1. CaBi2HfO6 [R3], -1.2% biaxial strain in the (0001) plane: MACE-MPA-0 (machine-learned potential) lowest optical phonon at the zone centre (negative if imaginary) 71.34 cm⁻¹
2. BaCdH2O2At2 [Cm]: r2SCAN lowest optical phonon at the zone centre (negative if imaginary) 30.13 cm⁻¹
3. Sc5In3N8 [Pmmm]: r2SCAN lowest optical phonon at the zone centre (negative if imaginary) 107.4 cm⁻¹, mean lattice thermal conductivity at 300 K 13.47 W/(m K), mean lattice thermal conductivity at 300 K with a single isotope of each element 13.48 W/(m K)
4. HfZrRu2Sb2 [P-4m2]: HSEsol lowest optical phonon at the zone centre (negative if imaginary) 81.82 cm⁻¹
5. ScAgSe2 [P-3m1], at 1 GPa: PBEsol lowest optical phonon at the zone centre (negative if imaginary) 67.35 cm⁻¹, mean lattice thermal conductivity at 300 K 1.393 W/(m K), lattice thermal conductivity across the c axis at 300 K 1.504 W/(m K), lattice thermal conductivity along the c axis at 300 K 1.170 W/(m K), mean lattice thermal conductivity at 300 K with a single isotope of each element 1.396 W/(m K)
6. Na2TlSbSe4 [I-42m], on the lattice of Na2TlPSe4: r2SCAN lowest optical phonon at the zone centre (negative if imaginary) 27.61 cm⁻¹, mean electronic relative permittivity 6.033, long-wavelength refractive index (mean over directions) 2.456
7. TlBiTe2 [R3m]: r2SCAN lowest optical phonon at the zone centre (negative if imaginary) 36.86 cm⁻¹, mean lattice thermal conductivity at 300 K 0.600 W/(m K), lattice thermal conductivity across the c axis at 300 K 0.663 W/(m K), mean lattice thermal conductivity at 300 K with a single isotope of each element 0.600 W/(m K)
8. LaCuPdIn [R3m]: PET-OMat-S (machine-learned potential) lowest optical phonon at the zone centre (negative if imaginary) 49.16 cm⁻¹